Calculated properties

When subsurface H (interstitial) at stepped Rh(211) (9.9 H/nm² adlayer (7 per cell), weakest-bound atom placed in its most stable position at most 2.15 Å beneath the surface, all others adsorbed) is calculated with RPBE on rescaled rev-vdW-DF2 geometries (remark: the same calculation in rev-vdW-DF2 missed its lab check on pure metals), the energy relative to the adsorbed state H* is 0.53 eV.
When the reaction Si3H8* → SiH3SiHSiH3* + H* on Si-terminated CoSi2(111) precovered with 4.0 (Cp) per nm² (1.49 nm² cell) is calculated with rev-vdW-DF2 (remark: the layer has a lower arrangement that the search missed; the barrier may be too high, as the path starts above the reactants' lowest state), the TS Si···H distance (bond cleavage) is 1.91 angstrom, the magnitude of the imaginary frequency at the transition state in the rigid-slab approximation is 968 cm-1, the net Bader charge of the adsorbate at the transition state is -0.35 e and the E_ZPE(TS) − E_ZPE(IS) is -0.07 eV.
We ran DFT-PBEsol on Li+Nb co-substituted rocksalt GaN (cation-site fractions: 16.7% Li, 16.7% Nb) (cell and ions relaxed to zero stress, single Ga32Li8Nb8N48 SQS cell) (remark: not checked against measurements) and found that its cell length a is 4.274 angstrom.
We ran HSE06 (partly with r2SCAN force constants) + T-matrix and Boltzmann transport on Pd on Si's site in 4H-SiC in P63mc (4H polytype, hexagonal (h) Si site, charge +2, no free-carrier scattering, averaged over directions) (remark: the same calculation in r2SCAN missed its lab check on dopants that give free carriers; the defect's scattering is probably a little low; from a small supercell, whose images affect the defect strongly) and found that its phononic thermal conductivity at 300 K with 1 × 10¹⁷ defects per cubic centimeter is 465 W/m-K, its lattice thermal conductivity (LTC) with 1 × 10^18 defects/cm^3 at T = 300 K is 428 W/m-K, its lattice thermal conductivity κl (300 K, 1e19 defects/cm³) is 331 W/m-K and its κ_latt(300 K) at a defect concentration of 1×10²⁰ cm⁻³ is 169 W/m-K.
We ran BEEF-vdW on rescaled rev-vdW-DF2 geometries on atomic P on the Al/Ru-terminated RuAl(110) surface (1.3 P atoms/nm², most stable site) (remark: the same calculation in rev-vdW-DF2 missed its lab check on pure metals) and found that its P chemisorption energy (gas ref. PH3 − 3/2 H2, exothermic negative) is -1.91 eV.
We ran DFT-r2SCAN on P substituting for Si paired with the H interstitial (P_Si–H_i) in zircon-type ZrSiO4 (charge 0, Cs symmetry, local vibrational mode: the 3rd highest of 5, a bend or wag of H across its bond to P) (remark: may lie within the host's longitudinal optical band) and found that its ω_harm is 1130 cm-1.
We ran r2SCAN with semicore states on a Ga atom (bonded to 4 O at 1.83 to 1.92 Å) in In-Ga-O in the amorphous phase (In:Ga at. ratio 1:2) (defect-free quenched configuration #4) (remark: such values missed their lab check; a learned potential made the glass) and found that its ⁷¹Ga quadrupolar coupling constant C_Q is -19.1 MHz.
We ran DFT-r2SCAN on migration of the F interstitial in hexagonal Ti2AlC in P63/mmc, #194 (2D migration within the (001) plane, highest saddle point, F with 1 Al + 1 Ti neighbours, host Al relaxed off-site) and found that its shortest F-Al interatomic distance is 1.78 angstrom, its shortest F-Ti interatomic distance is 1.97 angstrom, its off-center displacement of F from the vacancy at the nearest ideal Al site is 1.05 angstrom and its site-to-site distance d for the F jump is 1.95 angstrom.